First-principles data

Task: estimate the WC result for the (110) surface plane of tungsten phosphide (WP) [I4$_1$md] (film 5.7 angstroms in thickness).
Answer: vacuum work function 4.71 eV

Q: What does PBEsol give for the (101) surface plane of lanthanum ruthenium phosphide (LaRu$_2$P$_2$) [I4/mmm] (film 11.3 angstroms in thickness)?
A: The vacuum work function is 4.70 eV.

Q: What does PBE give for the (100) surface of WMoSi4 [Cmmm] (9.1 Å film)?
A: The vacuum work function is 4.28 eV.

Task: estimate the PBEsol result for a thin (001)-oriented layer of Li$_2$AgSn$_2$ intermetallic (thickness t ≈ 10 Å (ordered-cell indices), Na substitution at the outermost Li sites).
Answer: vacuum work function 3.26 eV

Q: What does r²SCAN+D3(BJ) give for a two-dimensional structure of MgZnAsCl [P3m1] (layer count 3) (remark: doubtful)?
A: The vacuum work function is 2.31 eV.

Task: estimate the vdW-DF-cx result for the (100) surface plane of yttrium iron boride (YFe$_2$B$_2$) [I4/mmm] (film 3.6 angstroms in thickness).
Answer: vacuum work function 2.61 eV

Q: What does LDA give for the (10$\bar{1}$0) surface plane of tantalum nitride (Ta$_2$N) [P$\bar{3}$m1] (film 10.8 angstroms in thickness)?
A: The vacuum work function is 4.22 eV.

Task: estimate the PBE result for the point defect $\mathrm{P_{Se}}$ in a sheet of SiSSe (on 1 of 12 sublattice sites) (remark: doubtful).
Answer: vacuum work function 5.64 eV

Task: estimate the PBE result for the (100) surface plane of Ca$_3$Hg$_2$ intermetallic [P4/mbm] (film 4.2 angstroms in thickness).
Answer: vacuum work function 2.99 eV

Task: estimate the PBEsol result for a two-dimensional structure of Zr$_2$Se$_2$TeS (remark: doubtful).
Answer: vacuum work function 5.09 eV

Task: estimate the r2SCAN result for Na(001) [Pm$\bar{3}$n] (film 14.1 angstroms in thickness).
Answer: vacuum work function 2.60 eV
Experimentally, Na (Im-3m) has a work function of 2.75 eV (very pure sample).

Q: What does PBEsol give for the (101) surface plane of lanthanum manganese germanide (LaMn$_2$Ge$_2$) [I4/mmm] (film 7.5 angstroms in thickness)?
A: The vacuum work function is 4.39 eV.

Q: What does PBE give for the (001) surface of ε-FeSi [P213] (6.6 Å film) (remark: doubtful)?
A: The vacuum work function is 4.61 eV.

Q: What does PBEsol give for the (100) surface plane of titanium niobium silicide (TiNbSi$_2$) [Immm] (film 5.4 angstroms in thickness)?
A: The vacuum work function is 3.88 eV.

Q: What does PBEsol give for Hg$_2$P$_3$Cl(001) [C2/c] (film 15.0 angstroms in thickness)?
A: The vacuum work function is 5.36 eV.

Q: What does PBE give for the (010) surface plane of Ag$_2$CuSn intermetallic [P2$_1$/m] (film 9.1 angstroms in thickness)?
A: The vacuum work function is 4.41 eV.

Task: estimate the PBE result for the (11$\bar{2}$0) surface plane of Co$_2$Pd intermetallic [P$\bar{3}$m1] (film 5.3 angstroms in thickness).
Answer: vacuum work function 4.44 eV

Q: What does PBE give for the (010) surface of Ca2PtZn [Amm2] (6.3 Å film)?
A: The vacuum work function is 3.31 eV.

Q: What does LDA give for the (100) surface of NiSb2 [Pnnm] (7.8 Å film)?
A: The vacuum work function is 4.55 eV.

Task: estimate the PBEsol result for the (010) surface of NaCd [Pmmn] (7.8 Å film).
Answer: vacuum work function 2.97 eV

Task: estimate the r2SCAN result for the (001) surface plane of titanium iridium silicide (TiIrSi$_2$) [P2$_1$/m] (film 6.0 angstroms in thickness).
Answer: vacuum work function 4.99 eV

Task: estimate the PBEsol result for zinc blende GaBi(110) [F$\bar{4}$3m] (film 6.7 angstroms in thickness).
Answer: vacuum work function 4.31 eV

Q: What does r2SCAN give for orthorhombic OsB$_2$(100) (film 4.3 angstroms in thickness)?
A: The vacuum work function is 5.08 eV.

Task: estimate the PBE result for Ni$_2$PI(100) [Pmn2$_1$] (film 3.5 angstroms in thickness).
Answer: vacuum work function 4.98 eV